First-principles data

Calculations on an O atom (bonded to 2 In and 2 Zn; 2.88 Å from the defect) at interstitial H (charge -1; as H on metal; nearest metals In at 1.9 Å, Zn at 1.9 Å, Zn at 2.5 Å, In at 3.2 Å and In at 3.3 Å) in a-InGaZnO4 cooled at a rate of 3 × 10¹² K/s with HSE06 on r2SCAN geometries (remark: such values missed their lab check; a learned potential made the glass; usually not the lowest form at this charge; includes a lasting rearrangement of the glass) yield a ¹⁷O QCC (C_Q) of 3.65 MHz.